Q: What does CCSD(T)//ωB97X-D3(BJ) give for cleavage of the CI<sub>3</sub>–F bond in gas-phase CFI<sub>3</sub> (remark: not checked against measurements)?
A: The D_0 is 4.16 eV.